DFT results

| Crystal | Case | Method | Remark | Si-Sb Wiberg bond order (bond to the leaving group) | IAO partial charge of the central Si [e] | IAO charge on the leaving Sb [e] |
|---|---|---|---|---|---|---|
| second transition state in the aqueous oxidation of the Si-Sb bond of SiH2(OH)-SbH2 (a cluster model of antimony-doped silicon) by H2O2 with HCl | 3 further explicit waters, etchant at 1 mol/L, its parts already together, multistep oxidation; at this point: Sb-O forms, Si-Sb breaks, O-O breaks and 3 H transfers | ωB97M-V/SMD//B3LYP-D4 | probably too high, as this functional overestimates saddles with a long O-O bond | 0.74 | 0.94 | 0.24 |